Calculated properties

Formula  Space group  Functional  Rms displacement along one axis at 298 K (Na) [Å]  Rms displacement along one axis at 298 K (Tb) [Å]  Rms displacement along one axis at 298 K (O) [Å]
NaTbO2  I41/amd  r2SCAN  0.132  0.066  0.079